Simulation summary

trigonal TiZrHfN3 in No. 156, (0001) biaxial strain, ε = +0.75% by SevenNet-0 (machine-learned potential) → volume 11.3 Å³/atom
trigonal HgMn2SeTe2 in No. 156 by SevenNet-0 (machine-learned potential) (remark: not the ground state) → volume 31.1 Å³/atom
orthorhombic SnHfO4 in No. 51 by PBEsol0 → calculated band gap 5.37 eV
orthorhombic IrVCrC2 in No. 58 by GGA-PBE → lattice constant a 8.162 Å, lattice constant b 8.963 Å, lattice constant c 2.752 Å
Ca2MgZn3O6 in R3 by GGA-PBE → volume 14.0 Å³/atom
trigonal ordered W0.5Mo0.5N in No. 156, uniaxial [0001] strain of +2.25% by MACE-MPA-0 (machine-learned potential) (remark: without LO-TO splitting) → highest zone-center phonon frequency 512 cm-1
trigonal SnSi2Ge3 in No. 156, (11-20) biaxial strain, ε = -2.4% by DFT-LDA → calculated band gap 0.00 eV
tetragonal WAs in No. 109 by GGA-PBEsol → volume 16.0 Å³/atom
MgCo6Ge2Si4 in P6/mmm by GGA-PBE → net magnetic moment 0.00 μB/atom
trigonal Ga2NP in No. 156, uniaxial [0001] strain of +2.4% by GGA-PBEsol → volume 15.7 Å³/atom
monoclinic Ga2AlBN4 in No. 6 by GGA-PBE → density 4.887 g/cm³, mean distance to the nearest neighbour 1.755 Å, lattice constant a 4.933 Å, lattice constant b 3.038 Å, lattice constant c 5.290 Å, β of the conventional cell 90.18 °
CuAlTi2O6 in R3, +2.4% biaxial strain in the (0001) plane by HSEsol → calculated band gap 2.25 eV